Calculated properties

| compound | space group | system | theory | result |
|---|---|---|---|---|
| bixbyite In2O3 | Ia-3 | N on O's site, charge +3, C1 symmetry | r2SCAN | N-O bond distance at the defect site 1.271 angstrom; total spin magnetic moment 2 μB |
| HfZrO4 | Pc | N on O's site next to Sr on Hf's site, polar orthorhombic phase, Hf and Zr in alternate (001) planes, charge -1, at a 4-fold site of O, C1 symmetry | PBEsol at r2SCAN's lattice | N-O bond distance at the defect site 1.508 angstrom |